formula & space group & case & functional & remark & conduction band minimum below the vacuum level [eV] \\
\hline
Cd4ZnTe5 & I-4 & (100) surface, 15.2 Å film & r²SCAN+D4 & - & 4.1 \\
monoclinic AgBi$_2$S$_3$Cl & #11 & (010)-oriented surface, 6.0 Å film & HSE06@PBE & - & 4.2 \\
HBiSe2O6 & Cc & sheet, 1 layer & LDA & doubtful & 2.7 \\
CoTeMoO$_6$ & - & neutral O vacancy (V$_{\mathrm{O}}$) (1-fold site) in a sheet, 36-atom cell & HSE06 & not the ground state; doubtful & 4.3 \\
monoclinic Nb$_2$Sn$_3$S$_6$Se$_4$ & #8 & nanosheet, 1 layer & TASK & - & 5.3 \\
rhombohedral potassium hexafluoroarsenate (KAsF$_6$) & #166 & (11-20)-oriented surface, 15.0 Å film & r²SCAN+D3(BJ)-ATM & - & 3.6 \\
Al5As2Sb3 & R3m & (11-20) surface, 8.4 Å film & HISS & - & 4.0 \\
trigonal HgZn$_3$STe$_3$ & #156 & (11-20)-oriented surface, 8.5 Å film & r2SCAN & - & 3.7 \\
Gd2S3 & Pnma & (001) surface, 7.5 Å film & TM & - & 5.2 \\
tetragonal NaBaAgSnSe$_4$ & #82 & (100)-oriented surface, 3.7 Å film & mBEEF & - & 4.0 \\
hexagonal CsZnAs & #187 & (11-20)-oriented surface, 6.3 Å film & HISS+SOC & - & 2.1 \\
orthorhombic Pb$_3$CdS$_4$ & #44 & (100)-oriented surface, 6.1 Å film & SG4 & - & 4.2 \\
trigonal Be$_3$ZnCd$_2$Se$_3$Te$_3$ & #157 & (10-10)-oriented surface, 6.1 Å film & PBEsol & - & 3.6 \\
monoclinic Pb$_2$Cd$_2$S$_3$Te & #8 & (010)-oriented surface, 8.2 Å film & GAM & - & 3.2 \\
hexagonal Ta$_3$TeI$_7$ & #186 & nanosheet, 1 layer & rVV10 & doubtful & 4.6 \\
monoclinic BaAuBiSe$_3$ & #11 & (010)-oriented surface, 8.5 Å film & WC & doubtful: the cells may differ in a second way, such as a distortion that only some of them made, so their differences needn't come from the stated change & 4.2 \\